{"formula": "2H-WS2", "case": "Ni_{W} defect", "xc": "HSE06", "acceptor ionization energy (0/−) [eV]": 0.70, "charge-state transition level (0/−) under the CBM [eV]": 0.96, "charge-state transition level (−/2−) referenced to the VBM [eV]": 1.49, "charge-state transition level (−/2−) under the CBM [eV]": 0.17}
{"formula": "K2AgSb3O9", "sg": "Pn-3", "case": "O_{i} defect", "xc": "r²SCAN with HSE06 band edges", "remark": "further charges may be stable", "charge-state transition level (+/0) referenced to the VBM [eV]": 1.02, "donor ionization energy (+/0) [eV]": 1.90, "acceptor ionization energy (0/−) [eV]": 1.28, "charge-state transition level (0/−) under the CBM [eV]": 1.64}
{"formula": "Cu2HgSiSe3S", "sg": "Cm", "case": "Mg on Cu's site", "xc": "HSE06", "charge-state transition level (+/0) referenced to the VBM [eV]": 1.08, "donor ionization energy (+/0) [eV]": 0.00}
{"formula": "Li2TaNbO6", "sg": "R3", "case": "interstitial H", "xc": "r²SCAN with HSE06 band edges", "charge-state transition level (+/0) referenced to the VBM [eV]": 4.20, "donor ionization energy (+/0) [eV]": 0.90}
{"formula": "SrMgB2O5", "sg": "P21/c", "case": "V_{O} defect, Wyck. 4e, frac. coords [0.15, 0.62, 0.87]", "xc": "DD-RSH-CAM", "charge-state transition level (2+/0) referenced to the VBM [eV]": 5.22, "charge-state transition level (2+/0) under the CBM [eV]": 3.77, "acceptor ionization energy (0/−) [eV]": 8.07, "charge-state transition level (0/−) under the CBM [eV]": 0.92, "charge-state transition level (−/2−) referenced to the VBM [eV]": 8.11, "charge-state transition level (−/2−) under the CBM [eV]": 0.87}
{"formula": "c-Si", "case": "(F_{i} + F_{i}) complex", "xc": "HSE06", "charge-state transition level (2+/0) referenced to the VBM [eV]": 0.02, "charge-state transition level (2+/0) under the CBM [eV]": 1.12}
{"formula": "In4As3P", "sg": "Pmm2", "case": "O_{P} defect", "xc": "HSE06", "charge-state transition level (+/0) referenced to the VBM [eV]": 0.64, "donor ionization energy (+/0) [eV]": 0.00}
{"formula": "ferroelectric LiNbO3", "sg": "R3c", "case": "Nb_{i} defect", "xc": "HSE06", "remark": "further charges may be stable", "charge-state transition level (5+/4+) referenced to the VBM [eV]": 3.58, "charge-state transition level (5+/4+) under the CBM [eV]": 1.54, "charge-state transition level (4+/3+) referenced to the VBM [eV]": 3.74, "charge-state transition level (4+/3+) under the CBM [eV]": 1.39, "charge-state transition level (3+/+) referenced to the VBM [eV]": 4.24, "charge-state transition level (3+/+) under the CBM [eV]": 0.89}